{"compound": "As2S3", "space_group": "Pmn2_1", "method": "r2SCAN+D3(BJ)", "lowest optical phonon frequency at Γ (imaginary shown as negative) [1/cm]": 43.63}
{"compound": "SiO2", "space_group": "P2_1/c", "system": "(100)-plane biaxial strain: -1.5%", "method": "r²SCAN", "lowest optical phonon frequency at Γ (imaginary shown as negative) [1/cm]": 35.96, "direction-averaged optical dielectric constant": 2.201, "isotropically averaged refractive index n(λ → ∞)": 1.483, "observed": "unstrained SiO2 (amorphous): electronic permittivity 2.15 (high-frequency dielectric constant); unstrained SiO2 (α-quartz, P3121): refractive index 1.5442 (at 589.2 nm)"}
{"compound": "MgHg2Se2Te", "space_group": "Imm2", "method": "vdW-DF-cx", "lowest optical phonon frequency at Γ (imaginary shown as negative) [1/cm]": 28.97}
{"compound": "Ta3Pd2", "space_group": "I4/mmm", "method": "SevenNet-0 (machine-learned potential)", "lowest optical phonon frequency at Γ (imaginary shown as negative) [1/cm]": 75.77}
{"compound": "Ta2MoRh", "space_group": "P4/mmm", "method": "GGA-PBEsol", "remark": "doubtful: differences from other cells or methods may come from unequal k-meshes, smearings or other settings", "lowest optical phonon frequency at Γ (imaginary shown as negative) [1/cm]": 101.7}
{"compound": "Cl", "space_group": "P21/c", "system": "at 1.5 GPa", "method": "r2SCAN+D3(BJ)", "lowest optical phonon frequency at Γ (imaginary shown as negative) [1/cm]": 83.42}
{"compound": "SnSi3", "space_group": "P-6m2", "method": "GGA-PBEsol", "lowest optical phonon frequency at Γ (imaginary shown as negative) [1/cm]": 46.65, "κ_l,avg (300 K) [W/mK]": 31.95, "lattice contribution to the thermal conductivity normal to the c axis at 300 K [W/mK]": 38.38, "lattice thermal conductivity in the c direction at 300 K [W/mK]": 19.10, "directionally averaged lattice thermal conductivity at 300 K without isotope scattering [W/mK]": 34.66}
{"compound": "CsO2Cl", "space_group": "C2/c", "method": "GGA-PBEsol", "lowest optical phonon frequency at Γ (imaginary shown as negative) [1/cm]": 21.42, "direction-averaged optical dielectric constant": 2.345, "isotropically averaged refractive index n(λ → ∞)": 1.532}
{"compound": "GaAl3AsSb3", "space_group": "R3m", "system": "-1.5% strain applied along the [1-100] axis", "method": "PET-OMat-S+D3(BJ) (machine-learned potential)", "lowest optical phonon frequency at Γ (imaginary shown as negative) [1/cm]": 36.06}
{"compound": "LiTiNO", "space_group": "Pmmn", "method": "r²SCAN", "lowest optical phonon frequency at Γ (imaginary shown as negative) [1/cm]": 99.99, "direction-averaged optical dielectric constant": 7.883, "isotropically averaged refractive index n(λ → ∞)": 2.808}
{"compound": "NaInH4", "space_group": "Cmcm", "method": "PET-MAD-S 1.6+D3(BJ) (machine-learned potential)", "lowest optical phonon frequency at Γ (imaginary shown as negative) [1/cm]": 27.19}
{"compound": "TaVNi6", "space_group": "Cmmm", "method": "SevenNet-0 (machine-learned potential)", "lowest optical phonon frequency at Γ (imaginary shown as negative) [1/cm]": 70.78}
{"compound": "Ag2ZnSnS4", "space_group": "I-4", "system": "at 2 GPa", "method": "GGA-PBEsol", "lowest optical phonon frequency at Γ (imaginary shown as negative) [1/cm]": 25.26}
{"compound": "Rh2CdHg3", "space_group": "Cmmm", "system": "-3% strain applied along the [010] axis", "method": "PET-OMat-S (machine-learned potential)", "lowest optical phonon frequency at Γ (imaginary shown as negative) [1/cm]": 59.34}
{"compound": "chalcopyrite ZnGeP2", "space_group": "I-42d", "system": "+1% biaxial strain in the (110) plane", "method": "r²SCAN", "lowest optical phonon frequency at Γ (imaginary shown as negative) [1/cm]": 102.1, "direction-averaged optical dielectric constant": 10.67, "isotropically averaged refractive index n(λ → ∞)": 3.266, "observed": "unstrained ZnGeP2 (chalcopyrite, I-42d): electronic permittivity 10.07, refractive index 3.09"}
{"compound": "O", "space_group": "P4_2/mnm", "system": "pressure: 4.5 GPa", "method": "LDA", "lowest optical phonon frequency at Γ (imaginary shown as negative) [1/cm]": 28.10}
{"compound": "Y3S2", "space_group": "R-3m", "method": "GGA-PBEsol", "lowest optical phonon frequency at Γ (imaginary shown as negative) [1/cm]": 95.50}
{"compound": "Mg2CuInSe4", "space_group": "I-42m", "method": "r²SCAN", "lowest optical phonon frequency at Γ (imaginary shown as negative) [1/cm]": 66.69, "κ_l,avg (300 K) [W/mK]": 6.819, "lattice contribution to the thermal conductivity normal to the c axis at 300 K [W/mK]": 7.266, "directionally averaged lattice thermal conductivity at 300 K without isotope scattering [W/mK]": 6.942}
{"compound": "MoCoRh5Pb", "space_group": "Pmmm", "method": "r²SCAN", "lowest optical phonon frequency at Γ (imaginary shown as negative) [1/cm]": 95.09}
{"compound": "KBC", "space_group": "P-6m2", "method": "r²SCAN", "lowest optical phonon frequency at Γ (imaginary shown as negative) [1/cm]": 169.7}
{"compound": "InAlP2", "space_group": "P-4m2", "system": "at 1 GPa", "method": "SevenNet-0 (machine-learned potential)", "lowest optical phonon frequency at Γ (imaginary shown as negative) [1/cm]": 58.55}
{"compound": "Be2Zn", "space_group": "Fd-3m", "method": "PET-OMat-S (machine-learned potential)", "lowest optical phonon frequency at Γ (imaginary shown as negative) [1/cm]": 165.6}
{"compound": "Ga3Al2Bi3Sb2", "space_group": "C2", "system": "(001)-plane biaxial strain: +2.4%", "method": "SevenNet-l3i5 (machine-learned potential)", "lowest optical phonon frequency at Γ (imaginary shown as negative) [1/cm]": 48.27}
{"compound": "BaPdZn2", "space_group": "R-3m", "system": "(0001)-plane biaxial strain: +2.4%", "method": "optB88-vdW", "lowest optical phonon frequency at Γ (imaginary shown as negative) [1/cm]": 51.57}